{"formula": "MgPb2SnS4", "sg": "P2/m", "xc": "BLYP", "energy of formation [eV per atom]": -0.72}
{"formula": "LiZnSBr", "sg": "P3m1, #156", "xc": "LDA", "energy of formation [eV per atom]": -1.29}
{"formula": "LaSeCl", "sg": "Pmmn, #59", "xc": "r2SCAN+D3(BJ)", "energy of formation [eV per atom]": -2.51}
{"formula": "TiTa₂CN₂", "sg": "P3m1, #156", "xc": "r2SCAN", "energy of formation [eV per atom]": -1.05}
{"formula": "SrPb₅Si₂Cl₄", "sg": "C2/m, #12", "xc": "r2SCAN", "energy of formation [eV per atom]": -0.75}
{"formula": "Pb₂CdSnS₄", "sg": "Pmm2, #25", "xc": "SCAN", "remark": "doubtful: it includes the strain energy of another functional's geometry", "energy of formation [eV per atom]": -0.54}
{"formula": "Ta₂W₃Ti₂", "sg": "R3̄m, #166", "xc": "r2SCAN+SOC", "energy of formation [eV per atom]": 0.02}
{"formula": "SrY₃Zn₂", "sg": "P4/mmm, #123", "xc": "revTPSS", "remark": "doubtful: it includes the strain energy of another functional's geometry", "energy of formation [eV per atom]": -0.14}
{"formula": "BaGa₂SeSTe₂", "sg": "Ama2, #40", "xc": "PBEsol", "energy of formation [eV per atom]": -0.93}
{"formula": "Sc₄S", "sg": "R3̄m, #166", "xc": "r2SCAN", "energy of formation [eV per atom]": -0.80}
{"formula": "Sb₄GaP₄As", "sg": "Imm2, #44", "xc": "LDA", "remark": "doubtful: it includes the strain energy of another functional's geometry", "energy of formation [eV per atom]": 0.28}
{"formula": "LiIn₂SbS₂", "sg": "I4̄m2, #119", "xc": "PBEsol", "energy of formation [eV per atom]": -0.57}
{"formula": "ordered Ga₀.₄Al₀.₆N", "sg": "R3m, #160", "xc": "LDA", "remark": "doubtful: it includes the strain energy of another functional's geometry", "energy of formation [eV per atom]": -1.38}
{"formula": "Zn₅S₂Se₂Te", "sg": "R3m, #160", "xc": "AM05", "energy of formation [eV per atom]": -0.61}
{"formula": "CdMnSn", "sg": "P4/nmm, #129", "xc": "r2SCAN", "remark": "not the ground state; doubtful: it includes the strain energy of another functional's geometry", "energy of formation [eV per atom]": 0.00}
{"formula": "Mn3GaN", "sg": "P4/mmm", "xc": "r2SCAN", "remark": "not the ground state", "energy of formation [eV per atom]": -0.40}
{"formula": "SnGeSi₂O₈", "sg": "C2/m, #12", "xc": "LAK", "energy of formation [eV per atom]": -2.30}
{"formula": "Ni₃Si", "sg": "P6₃/mmc, #194", "xc": "MACE-MPA-0 (machine-learned potential)", "energy of formation [eV per atom]": -0.42, "measured": "Ni3Si (Pm-3m): formation enthalpy -35.5 kcal/mol (298 K)"}
{"formula": "Cd₉Li", "sg": "P4/mmm, #123", "xc": "MACE-MPA-0 (machine-learned potential)", "energy of formation [eV per atom]": -0.05}
{"formula": "Pt₃Ag", "sg": "P6̄m2, #187", "xc": "WC", "energy of formation [eV per atom]": 0.02}
{"formula": "RhNiP", "sg": "P4/nmm", "xc": "WC", "remark": "doubtful: it includes the strain energy of another functional's geometry", "energy of formation [eV per atom]": -0.70}
{"formula": "CdAlB₄", "sg": "P6/mmm, #191", "xc": "HSE06", "remark": "doubtful: it includes the strain energy of another functional's geometry", "energy of formation [eV per atom]": 0.19}
{"formula": "RuIrGa2", "sg": "Fm-3m", "xc": "PET-OMAD-S (machine-learned potential)", "energy of formation [eV per atom]": -0.42}
{"formula": "Li₂PbGeSe₄", "sg": "I4̄2m, #121", "xc": "rev-vdW-DF2", "energy of formation [eV per atom]": -0.75}
{"formula": "Na₂LiAgAu₂C₆", "sg": "C2, #5", "xc": "r2SCAN", "energy of formation [eV per atom]": 0.21}
{"formula": "ScYN₂", "sg": "P4/nmm, #129", "xc": "HSE06", "remark": "doubtful: it includes the strain energy of another functional's geometry", "energy of formation [eV per atom]": -1.95}
{"formula": "WMo₂C₃", "sg": "Cm, #8", "xc": "PET-MAD-S 1.6 (machine-learned potential)", "energy of formation [eV per atom]": -0.20}
{"formula": "Co₂P₂SeS", "sg": "P2₁, #4", "xc": "r2SCAN+rVV10", "energy of formation [eV per atom]": -0.57}
{"formula": "Nb₂WB₆", "sg": "R3̄m, #166", "xc": "rSCAN", "energy of formation [eV per atom]": -0.50}
{"formula": "In₄BAs₂PSb₂", "sg": "Cm, #8", "xc": "r2SCAN+rVV10", "energy of formation [eV per atom]": -0.11}
{"formula": "MgIrZn", "sg": "Amm2, #38", "xc": "PET-MAD-S 1.6 (machine-learned potential)", "energy of formation [eV per atom]": -0.36}
{"formula": "CsRb₄I₂Cl₃", "sg": "Immm, #71", "xc": "PBEsol", "energy of formation [eV per atom]": -1.83}